compound  space group  system  theory  remark  result
ZrNb2Mn  P4/mmm  -  AM05  -  electronic DOS in a window of about ±0.2 eV centered on the Fermi energy 0.981 states/eV per atom; Fermi velocity averaged over the Fermi surface 3.385 10⁵ m/s
tetragonal Pd<sub>2</sub>CoIn  P4/mmm, tetragonal  -  HSE06  -  lowest zone-center optical phonon frequency (negative if imaginary) 115.2 cm^-1
hexagonal UHg<sub>2</sub>  P6/mmm, hexagonal  +3.6% equibiaxial strain in (0001)  PBEsol+SOC  -  electronic DOS in a window of about ±0.2 eV centered on the Fermi energy 1.589 states/eV per atom; maximum spin magnetic moment on a single atom 2.807 Bohr magnetons; largest magnitude of the atomic orbital moment μ<sub>L</sub> 1.937 Bohr magnetons
hexagonal BaRh<sub>3</sub>Cu<sub>2</sub>  P6/mmm, hexagonal  -  r2SCAN  -  crystal density 9.184 g/cm^3; mean NN distance 2.655 Å; lattice parameter a 5.447 Å; lattice parameter c 4.033 Å; mean Rh-site bond distance (CN = 8) 2.640 Å
SbRuO3  Pm-3m  -  PBEsol+DMFT  -  calculated bandgap 0.00 eV
monoclinic C<sub>2</sub>N<sub>4</sub>O<sub>4</sub>Te<sub>3</sub>  C2/c, monoclinic  pressurized to 3 GPa  r²SCAN+D3(BJ)  -  calculated minimum direct band gap 0.561 eV
VCu3  P63/mmc  -  HSE06  -  V/N 13.1 Å^3/atom
rhombohedral Hf<sub>2</sub>PtNiGe<sub>2</sub>  R3m, rhombohedral  -  HSE06  -  calculated bandgap 1.04 eV
monoclinic Ta<sub>2</sub>Nb<sub>4</sub>As<sub>3</sub>P<sub>3</sub>  Cm, monoclinic  -  PET-OMAD-S (machine-learned potential)  -  V/N 16.3 Å^3/atom
rhombohedral GaCoF<sub>6</sub>  R-3, rhombohedral  ε_[0001] = -1.5%, uniaxial  r2SCAN  -  lattice parameter a 4.960 Å; lattice parameter c 13.03 Å; crystal density 4.355 g/cm^3; mean NN distance 1.897 Å; minimum first-shell distance around Ga 1.895 Å; distance from Ga to its farthest first-shell neighbor 1.895 Å
trigonal Y<sub>2</sub>N<sub>3</sub>  P-3m1, trigonal  -  OFR2  -  V/N 14.1 Å^3/atom
trigonal Sn<sub>3</sub>Ge<sub>12</sub>Pb  P3m1, trigonal  -  SCAN+rVV10  -  E<sub>form</sub> 0.10 eV/atom
monoclinic Hf<sub>3</sub>V<sub>4</sub>N<sub>7</sub>  C2/m, monoclinic  -  r2SCAN  -  bulk modulus 259 GPa
tetragonal LaIrAl<sub>6</sub>  P4/mmm, tetragonal  -  PBEsol+SOC  -  electronic DOS in a window of about ±0.2 eV centered on the Fermi energy 0.358 states/eV per atom
tetragonal LaAg<sub>2</sub>Sn<sub>2</sub>  I4/mmm, tetragonal  -  LAK  doubtful: it includes the strain energy of another functional's geometry  E<sub>form</sub> -0.34 eV/atom
rhombohedral ScAlO<sub>3</sub>  R-3, rhombohedral  -  MACE-MPA-0 (machine-learned potential)  -  E<sub>form</sub> -3.35 eV/atom